[HSE (33% exact exchange) defect energies with mass action] (Zn, Ag)-codoped CuGaSe2 (10^16 and 10^20.7 cm⁻³, respectively) annealed at 400 °C following growth at 950 °C with anion share 1, copper share 0.5 and a hydrogen partial pressure of 10^−2 bar: decimal logarithm of the hole number density per cubic centimetre = 19.89, log10 of the solubility limit in cm⁻³ = 21.25, supersaturation in energy terms = -0.156 eV
[HSE (33% exact exchange) defect energies in mass action] GaP with 10^19.3 beryllium dopant atoms per cubic centimetre, synthesized at 1000 °C with the anion share set to 0.5: decimal logarithm of the hole number density per cubic centimetre = 19.25
[HSE (33% exact exchange) defect energies in mass action] ZnTe, doped with 10^17.75 cm⁻³ P, grown at 1000 °C with anion share 0.5: decimal logarithm of the hole number density per cubic centimetre = 17.68, base-10 logarithm of the compensating charge per cubic centimeter = 12.85, supersaturation in energy terms = -0.767 eV
[r²SCAN] CdTe with 10^20.7 silver dopant atoms per cubic centimetre, synthesized at 300 °C with the anion share set to 0.8: decimal logarithm of the hole number density per cubic centimetre = 19.40, log10 of the solubility limit in cm⁻³ = 18.86, supersaturation in energy terms = 0.182 eV